Computed values

| formula | symmetry | case | method | remark | substitution energy E$_{sub}$ [eV] |
|---|---|---|---|---|---|
| InSc$_{5}$N$_{6}$ | P$\bar{3}$m1, trigonal | substitutional Si impurity at the N site (site 3 of 3), site fraction 1/18 | LDA | doubtful: it includes the strain energy of another functional's geometry | 7.0 |
| HfSiC$_{2}$ | Cm, monoclinic | substitutional Nb impurity at the Hf site (site 1 of 2), -1.5% biaxial strain in the (11$\bar{2}$0) plane (indexed on the ordered cell), 1 in 8 | PBE | - | 0.5 |
| ZnSiO$_{3}$ | R32, rhombohedral | substitutional Al impurity at the Si site, site fraction 1/8 | MACE-MPA-0 (machine-learned potential) | - | -0.6 |
| Al4TeSeS2 | No. 156 | Sn_Al (site 3 of 4), sublattice concentration 1/16 | MACE-MPA-0+D3(BJ) (machine-learned potential) | - | 0.9 |
| AlGa$_{3}$N$_{2}$P$_{2}$ | P3m1, trigonal | substitutional O impurity at the N site (next to 3 Al and 1 Ga), site fraction 1/8 | PBE | doubtful: it includes the strain energy of another functional's geometry | -1.7 |
| Zn$_{2}$CaSb$_{2}$ | P$\bar{3}$m1, trigonal | substitutional Al impurity at the Zn site, site fraction 1/12 | PBE | - | 0.5 |
| W$_{2}$Zr$_{2}$C$_{3}$ | R3m, rhombohedral | substitutional B impurity at the C site (site 2 of 3), site fraction 1/12 | PET-MAD-S 1.6 (machine-learned potential) | - | 0.3 |
| Ni$_{3}$CoSi$_{8}$ | Cmmm, orthorhombic | substitutional Au impurity at the Ni site (site 1 of 2), site fraction 1/6 | SevenNet-l3i5 (machine-learned potential) | - | 2.5 |
| half-Heusler ScPtSb | F-43m | Zr substituting for Sc, 1 in 16 | PET-OMAD-S (machine-learned potential) | - | 0.6 |
| Ge$_{2}$Si$_{3}$ | C2/m, monoclinic | substitutional Ga impurity at the Ge site (next to 1 Ge and 3 Si), site fraction 1/12 | PBEsol | doubtful | 0.4 |
| MoWTe$_{4}$ | P$\bar{6}$m2, hexagonal | substitutional Nb impurity at the Mo site, site fraction 1/4 | r²SCAN+rVV10 | doubtful: it includes the strain energy of another functional's geometry | -0.4 |
| Heusler SnAg$_{2}$Li | - | substitutional Rh impurity at the Ag site, site fraction 1/16 | PBE | - | -0.2 |
| SrMgCuSb2 | P3m1 | Ge substituting for Sb (next to 1 Cu and 3 Mg), 1 in 12 | PET-OMat-S (machine-learned potential) | - | 0.9 |
| LaAlO3 | I4/mcm | Ge substituting for Al, 1 in 8 | PBE | - | 6.2 |
| CsCl-type AlSc | - | substitutional Ta impurity at the Sc site, site fraction 1/16 | PBEsol | - | 1.5 |
| marcasite-type FeSe$_{2}$ | - | substitutional S impurity at the Se site, site fraction 1/16 | SevenNet-l3i5+D3(BJ) (machine-learned potential) | - | -0.4 |
| Zr$_{2}$HfSiO$_{8}$ | I$\bar{4}$, tetragonal | substitutional Al impurity at the Si site, site fraction 1/4 | PBE | doubtful: it includes the strain energy of another functional's geometry | 2.0 |
| BeCd2Te3 | P3m1 | Bi substituting for Te (next to 3 Be and 1 Cd), 1 in 12 | PBE | doubtful: it includes the strain energy of another functional's geometry | 1.8 |
| ReMo$_{2}$TaS$_{8}$ | Pmm2, orthorhombic | substitutional Cl impurity at the S site (next to 1 Mo and 2 Ta), site fraction 1/16 | rev-vdW-DF2 | - | -0.3 |
| TiHfC | Cmmm, orthorhombic | substitutional vanadium impurity at the Ti site, site fraction 1/8 | PBEsol | - | 0.3 |
| Pt$_{3}$TiSi$_{4}$ | Pm, monoclinic | substitutional Ge impurity at the Si site (site 2 of 4), site fraction 1/16 | r2SCAN | - | 0.3 |
| InSc$_{2}$YN$_{4}$ | Pmmm, orthorhombic | substitutional S impurity at the N site (next to 2 In, 2 Sc and 2 Y), site fraction 1/16 | SevenNet-0 (machine-learned potential) | - | 1.1 |
| Be$_{2}$CaGe$_{2}$ | Cmme, orthorhombic | substitutional Ni impurity at the Be site (4-fold site), site fraction 1/12 | revPBE | doubtful: it includes the strain energy of another functional's geometry | -0.3 |
| Ti$_{2}$MnMgO$_{6}$ | R3, rhombohedral | substitutional Sc impurity at the Ti site (site 2 of 2), site fraction 1/8 | PBE | - | -0.2 |
| Ge$_{3}$SiC | R3m, rhombohedral | substitutional Al impurity at the Si site (site 1 of 2), site fraction 1/8 | PBEsol | - | 0.4 |
| 6R-TaS$_{2}$ | - | substitutional Se impurity at the S site (site 4 of 4), site fraction 1/16 | r²SCAN+rVV10 | - | 0.5 |
| GeSb$_{2}$Te$_{4}$ | R$\bar{3}$m, rhombohedral | substitutional Ga impurity at the Ge site, site fraction 1/4 | r2SCAN | - | -0.5 |
| Cr$_{2}$ThSi$_{2}$ | I4/mmm, tetragonal | substitutional Ta impurity at the Th site, site fraction 1/5 | optB88-vdW | doubtful: it includes the strain energy of another functional's geometry | 2.9 |
| Bi$_{2}$Pb$_{2}$Te$_{5}$ | P$\bar{3}$m1, trigonal | substitutional Al impurity at the Pb site, site fraction 1/8 | rev-vdW-DF2 | - | 0.3 |
| L12 Pt$_{3}$Mn | - | substitutional Cu impurity at the Mn site, site fraction 1/8 | r2SCAN | doubtful: it includes the strain energy of another functional's geometry | 1.7 |
| MoTaS$_{2}$Se$_{2}$ | P$\bar{6}$m2, hexagonal | substitutional As impurity at the S site, site fraction 1/8 | PBE+D3(BJ) | - | 1.6 |
| BaSrTi2O6 | Cm | Sc substituting for Ti (site 1 of 2), 1 in 6 | PBE | doubtful: it includes the strain energy of another functional's geometry | 1.1 |